Computed values

transition-state theory on rev-vdW-DF2//r²SCAN+rVV10 (no better than guessing on published processes) run on bare Ru(0001) versus dried amorphous SiO2, with strained, exposed Si and 1.4 free OH per nm², initial uptake of tricarbonyl(trimethylenemethane)ruthenium after the inhibitor aniline (100 Pa; a layer with a one-molecule gap in each cell wherever it stays), precursor at 10 Pa (remark: this method missed its lab check on sticking probabilities; first steps on ideal surfaces, not a film's selectivity; one patch of a glass that a learned potential made; the slab has a lower form; this approach missed its lab check on selectivity; uptake on Ru(0001) may be too high) finished: log10 of the uptake rate on Ru(0001) over that on dried SiO2 (150 °C) = 11.3